{"formula": "Nb4W5", "sg": "I4/mmm, No. 139", "xc": "r2SCAN", "450 nm reflectance [%]": 55, "550 nm reflectance [%]": 56, "633 nm reflectance [%]": 60, "650 nm reflectance [%]": 60}